First-principles data

formula & symmetry & method & V/N [Å3/atom] \\
\hline
PbLa$_{3}$As$_{3}$S & P$\bar{6}$m2 & PBEsol & 32.6 \\